[DFT-HSE06] ordered Hf0.5Zr0.5O2 (Pc, monoclinic), Al replacing Hf paired with F replacing O, polar orthorhombic phase, Hf and Zr in alternate (001) planes, charge -1, spin 1/2, on the O site with 2 Hf and 1 Zr at a mean 2.11 Å, about C1 symmetry, nucleus: Zr with 6 O at 2.05 to 2.25 Å and 1 F at 2.56 Å, with the most spin (remark: hardly checked against measurements for such a metal; much of the isotropic part may be the PAW potential's error; the isotropic part is numerically unsure by about 3 MHz; the orbital term is left out, and may be large; the isotropic part lacks core polarization): a_iso(⁹¹Zr) = 49.4 MHz
[r2SCAN on HSE06 geometries] monoclinic zirconia (P21/c, monoclinic), Al replacing Zr paired with Sc replacing Zr, charge -1, spin 1/2, about C1 symmetry, nucleus: Zr with 7 O at 2.05 to 2.30 Å, 4.76 Å from the atom with the most spin (remark: this charge is never the stable one; the isotropic part is numerically unsure by about 3 MHz; the isotropic part lacks core polarization; in a test radical the isotropic part was over 25% off the all-electron value): a_iso(⁹¹Zr) = -0.14 MHz
[DFT-HSE06] zircon-type ZrSiO4, Al replacing Si paired with P replacing Si, charge +1, spin 1/2, about Cs symmetry, nucleus: Zr with 8 O at 2.07 to 2.30 Å, 2.23 Å from the atom with the most spin (remark: the isotropic part is numerically unsure by about 3 MHz; the isotropic part lacks core polarization): a_iso(⁹¹Zr) = 8.36 MHz
[DD-PBE0 on HSE06 geometries] 2H-aluminum nitride, Hf replacing Al paired with Zr replacing Al, charge -1, spin 1/2, about Cs symmetry, nucleus: Zr with 5 N at 2.11 to 2.67 Å, part of the defect and with the most spin (remark: hardly checked against measurements for such a metal; much of the isotropic part may be the PAW potential's error; the isotropic part is numerically unsure by about 3 MHz; the orbital term is left out, and may be large; the isotropic part lacks core polarization): a_iso(⁹¹Zr) = 5.31 MHz